Simulation summary

DFT (r2SCAN) predicts that cubic Y2MnS4 in Fd-3m has a magnetic moment per atom of 0.00 μB per atom. r²SCAN+rVV10 gives BaCeAgSeS2 in Cmcm a Vzz(Se) of -10.4 ×10²¹ V/m², a (Vxx − Vyy)/Vzz at the Se site of 0.42, a Vzz(S) of 5.80 ×10²¹ V/m², a (Vxx − Vyy)/Vzz at the S site of 0.08, a magnitude of e²qQ/h at the S site of 9.74 MHz and a highest ν_NQR(S) of 4.88 MHz. DFT (r2SCAN) gives hexagonal SrLa2Zn6 in P6/mmm a Vzz(Sr) of 0.33 ×10²¹ V/m², a (Vxx − Vyy)/Vzz at the Sr site of 0.00, a magnitude of e²qQ/h at the Sr site of 2.47 MHz, a highest ν_NQR(Sr) of 0.412 MHz, a Vzz(La) of -0.90 ×10²¹ V/m² and a (Vxx − Vyy)/Vzz at the La site of 0.00. DFT (r2SCAN) gives tetragonal Fe2PtAl in P4/mmm a heat of formation of -0.47 eV/atom. DFT (r2SCAN) predicts that tetragonal LiAg2VO4 in I-4 has a number of electrons in occupied 4d states per Ag atom of 9.9, a VBM-referenced center of mass of the occupied Ag 4d partial DOS of -1.86 eV, a number of electrons in occupied 3d states per V atom of 3.0, a VBM-referenced center of mass of the occupied V 3d partial DOS of -3.94 eV, a number of electrons in occupied 2p states per O atom of 4.9 and a VBM-referenced center of mass of the occupied O 2p partial DOS of -3.19 eV. DFT (r2SCAN) gives tetragonal Fe3Si in P4/mmm a NN Fe–Si separation of 2.44 Å and a NN Fe–Fe separation of 2.47 Å. DFT (r2SCAN) predicts that cubic SrPdGe in P213 has a magnitude of e²qQ/h at the Pd site of 131 MHz, a highest ν_NQR(Pd) of 39.2 MHz, a Vzz(Ge) of 6.81 ×10²¹ V/m², a (Vxx − Vyy)/Vzz at the Ge site of 0.00, a magnitude of e²qQ/h at the Ge site of 32.3 MHz and a highest ν_NQR(Ge) of 5.38 MHz. DFT (r2SCAN) gives Ti2Fe3Al in P4/mmm a partial DOS of Ti 3d states at EF per eV and Ti atom of 0.31, a partial DOS of Fe 3d states at EF per eV and Fe atom of 0.93 and a partial DOS of Al 3p states at EF per eV and Al atom of 0.24. r²SCAN+U+rVV10 predicts that MnGeI4 in C2/m has a NN Mn–I separation of 2.92 Å and a NN Ge–I separation of 2.99 Å. DFT (r2SCAN) predicts that CsPuSF2 in Cmcm has a saturation magnetisation μ_0M_s of 0.47 T and a Fermi-level spin polarization of 100 %. DFT (r2SCAN) predicts that triclinic Ba3Ge2B6O16 in P-1 has a C45 of -15.2 GPa, a C46 of 7.2 GPa and a C56 of 4.3 GPa. DFT (r2SCAN) gives orthorhombic Hf3TiIn4 in Pmna a calculated SOC-corrected band gap of 0.00 eV.